DFT results

Task: estimate the MACE-MPA-0 (machine-learned potential) result for tetragonal CaMnSi (P4/nmm, #129) (remark: doubtful: it relaxed to a cell whose proportions differ from the given one's by over 8%).
Answer: energy of formation -0.39 eV/atom

Task: estimate the DFT-PBE result for a neutral Mn vacancy (10-fold site) in Mn6SnBi (P-6m2) (24-atom cell).
Answer: density of states within about 0.4 eV of the Fermi level 0.971 states/eV per atom, spin polarisation near the Fermi level 14.40 %, net spin moment of the cell 31.94 μB and largest spin moment on one atom 2.707 μB

Task: estimate the DFT-PBEsol result for a neutral N vacancy (site 5 of 8) in Ge5SnN8 (Pm) (28-atom cell) (remark: doubtful: the moment doesn't fit the electron count, so bands are partly filled on this k-mesh).
Answer: net spin moment of the cell 0.556 μB and largest spin moment on one atom 0.198 μB

Task: estimate the DFT (LDA) result for alpha-NiS (P6_3/mmc, #194).
Answer: density of states within about 0.2 eV of the Fermi level 0.619 states/eV per atom and mean Fermi velocity 3.625 10⁵ m/s

Q: What does DFT-PBE give for alpha-ScHO2(010) surface (Pnma, #62) (film 4.9 angstroms in thickness)?
A: The ionization energy is 5.28 eV.

Task: estimate the PET-OMAD-S+D3(BJ) (machine-learned potential) result for orthorhombic In2Al3PAs4(010) surface (Imm2, #44) (film 8.2 angstroms in thickness).
Answer: surface energy 0.97 J/m2

Q: What does DFT-PBEsol give for trigonal IrPd3(10-10) surface (P-3m1, #164) (film 9.4 angstroms in thickness) (remark: doubtful: it includes the strain energy of another functional's geometry)?
A: The surface energy is 1.93 J/m2.

Task: estimate the DFT-PBE result for Se substituting for S (site 2 of 5) in a sheet of Hf2Zr3S10 (1 in 20).
Answer: electron affinity 5.23 eV